Computed values

HSE06 predicts that Ag5PO4F2 in Amm2 (+3% uniaxial strain parallel to [100]) has a calculated band-gap energy of 1.64 eV.

HSE06 gives Pd2AgCu2In in P-6m2 (at 16 GPa) a calculated band-gap energy of 0.00 eV.

HSEsol predicts that C2N4O4Te3 in C2/c (+1% uniaxial strain parallel to [100]) has a calculated band-gap energy of 1.27 eV.

LDA predicts that RhIn3 in Pnma (at p = 4 GPa) has a calculated band-gap energy of 0.00 eV.